First-principles data

With HSE06, we obtain for near-interface Ga vacancy in a pseudomorphic Al$_{0.5}$Ga$_{0.5}$N/GaN(0001) heterostructure (GaN side of interface 2, the N-face (000$\bar{1}$) of GaN facing Al$_{0.5}$Ga$_{0.5}$N, 1.6 Å in, 4 N neighbours) (remark: one site in one model; this method missed its lab check) an isotropic N-14 hyperfine coupling of the atom with the most spin (charge state 0) of 12.5 MHz.
Calculations on V_Ga + 3 H near the Al$_2$SiO$_5$/GaN(0001) interface (Ga-face GaN(0001)/Al$_2$SiO$_5$, interface no. 1, 3.5 Å on the GaN side) with HSE06 (remark: one site in one model; its depth differs with its charge; this method missed its lab check) yield an isotropic N-14 hyperfine coupling of the atom with the most spin (charge state +5) of 25.2 MHz.
Calculations on an O vacancy with 2 N in place of 2 O beside it near the interface of orthorhombic Hf0.5Zr0.5O2(100) on amorphous Al2O3 (0.7 Å into the a-Al$_2$O$_3$ from interface 1) with HSE06 (remark: one site in one model; this method missed its lab check) yield an isotropic N-14 hyperfine coupling of the atom with the most spin (charge state +1) of 20.2 MHz.
Calculations on a vacancy on the Ga site near the interface of Si$_3$N$_4$ on both polar surfaces of Al$_{0.25}$Ga$_{0.75}$N (Al$_{0.25}$Ga$_{0.75}$N side of interface 2, the N-face (000$\bar{1}$) of Al$_{0.25}$Ga$_{0.75}$N facing Si$_3$N$_4$, 3.9 Å in, 4 N neighbours) with HSE06 (remark: one site in one model; the defect moves or rebonds away from this site; this method missed its lab check) yield an isotropic N-14 hyperfine coupling of the atom with the most spin (charge state +4) of 28.2 MHz.
Calculations on an N dangling bond (backed by two Si) with added H near the interface of SiO2 on Si3N4 (model 2) (1.6 Å into the a-Si$_3$N$_4$ from interface 2) with HSE06 (remark: one site in one model; this method missed its lab check) yield an isotropic N-14 hyperfine coupling of the atom with the most spin (charge state +1) of 27.9 MHz.
Calculations on N on O's site with added H near the interface of amorphous Al2O3 on β-Ga2O3(-201) (depth 3.3 Å in β-Ga$_2$O$_3$ (from interface 1)) with HSE06 (remark: one site in one model; the passivant doesn't stay bonded at the defect; this method missed its lab check) yield an isotropic N-14 hyperfine coupling of the atom with the most spin (charge state +1) of 31.8 MHz.
With HSE06, we obtain for an Al vacancy near the interface of pseudomorphic Al0.25Ga0.75N on GaN(0001) (3.5 Å into the Al0.25Ga0.75N from interface 2, the N face, (000-1), of GaN against Al0.25Ga0.75N, at a site bonded to 4 N) (remark: one site in one model; this method missed its lab check) an isotropic N-14 hyperfine coupling of the atom with the most spin (charge state 0) of 12.8 MHz.
Calculations on N on O's site near the interface of monoclinic HfO2(001) on amorphous SiO2 (site 0.5 Å deep in the monoclinic HfO$_2$ layer from interface 2, with 2 Hf and 1 Si as bonding partners) with HSE06 (remark: one site in one model; this method missed its lab check) yield an isotropic N-14 hyperfine coupling of the atom with the most spin (charge state 0) of 23.7 MHz.
Calculations on N on O's site with added H near the interface of amorphous HfO2 on amorphous In3GaZn2O8 (0.5 Å into the amorphous In3GaZn2O8 from interface 1) with HSE06 (remark: one site in one model; the passivant doesn't stay bonded at the defect; this method missed its lab check) yield an isotropic N-14 hyperfine coupling of the atom with the most spin (charge state +5) of 44.0 MHz.
With HSE06, we obtain for N replacing O near the interface of an amorphous HfO$_2$ layer on amorphous InGa$_3$Zn$_2$O$_8$ (a-InGa$_3$Zn$_2$O$_8$ side, 0.1 Å from interface 1, local coordination 2 Hf + 1 In) (remark: one site in one model; this method missed its lab check) an isotropic N-14 hyperfine coupling of the atom with the most spin (charge state +2) of 34.3 MHz.
With HSE06, we obtain for a vacant O site with 2 N occupying 2 adjacent O sites, near the amorphous SiO$_2$/amorphous InGaZnO$_4$ interface (0.3 Å into the a-SiO$_2$ from interface 1) (remark: one site in one model; involves a charge at which two N have bonded as N2 or its anion; the defect moves or rebonds away from this site; this method missed its lab check) an isotropic N-14 hyperfine coupling of the atom with the most spin (charge state +3) of 26.7 MHz.
Calculations on N substituting for O near the interface of Al$_2$O$_3$ on Al$_{0.25}$Ga$_{0.75}$N(0001) (a-Al$_2$O$_3$/Al$_{0.25}$Ga$_{0.75}$N(0001) (Ga face) interface 1, site in the a-Al$_2$O$_3$ 1.0 Å from the interface, 2 Al + 1 Ga neighbours) with HSE06 (remark: one site in one model; this method missed its lab check) yield an isotropic N-14 hyperfine coupling of the atom with the most spin (charge state +2) of 33.4 MHz.
With HSE06, we obtain for a vacancy on the Ga site near the interface of SiO$_2$ on both polar surfaces of Al$_{0.25}$Ga$_{0.75}$N (0.8 Å into the Al0.25Ga0.75N from interface 1, the metal face, (0001), of Al0.25Ga0.75N against SiO2, at a site bonded to 3 N + 1 O) (remark: one site in one model; the defect moves or rebonds away from this site; this method missed its lab check) an isotropic N-14 hyperfine coupling of the atom with the most spin (charge state +4) of 34.1 MHz.
Calculations on a V_O–2F complex near the SiO$_2$/GaN(1$\bar{1}$00) interface (0.7 Å into the a-SiO$_2$ from interface 1) with HSE06 (remark: one site in one model; this method missed its lab check) yield an isotropic N-14 hyperfine coupling of the atom with the most spin (charge state +1) of 39.6 MHz.